formula	space group	method	calculated band gap E$_g$ [eV]
RhLiNa$_2$H$_6$	P$\bar{3}$m1	DFT (PBEsol)	2.76